DFT results

compound, symmetry, method, remark, result
Te2IBr, C2/m, r2SCAN+D4, the crystal is unstable, decomposition energy for loss of solid I 0.13 eV per I atom
cesium magnesium triiodide, Pm-3m, rev-vdW-DF2, the crystal is unstable, decomposition energy for loss of solid I 1.51 eV per I atom
La6PtI10, P-1, r2SCAN+rVV10, the crystal is unstable, decomposition energy for loss of solid I 1.86 eV per I atom
HfNbI5, P-1, r2SCAN+D4, the crystal is unstable, decomposition energy for loss of solid I 0.63 eV per I atom
KThI4, C2/c, r2SCAN+rVV10, -, decomposition energy for loss of solid I 1.91 eV per I atom; mass fraction released as I in the first step 48.9 %
PtGa2I8, C2/m, rev-vdW-DF2, the crystal is unstable, decomposition energy for loss of solid I 0.08 eV per I atom
Ca6PtI10, P-1, r2SCAN+rVV10, the crystal is unstable, decomposition energy for loss of solid I 0.26 eV per I atom
LaTeI, R-3m, r2SCAN+D4, the crystal is unstable, decomposition energy for loss of solid I 1.50 eV per I atom